DFT-PBEsol gives Sn₂Ir₃Ti₃Li₃Si (space group Imm2) a Voigt–Reuss–Hill shear modulus of 82.33 GPa, a VRH-averaged elastic modulus E of 211.2 GPa, a highest zone-center phonon frequency of the computed cell of 471.3 cm^-1, a LiTiIrSn–LiTiIrSi mixing energy (F4̄3m endmembers as reference) of 5.913 meV/atom, a Poisson's ratio (Voigt–Reuss–Hill average) of 0.282 and a polycrystalline longitudinal sound velocity of 5.313 km/s.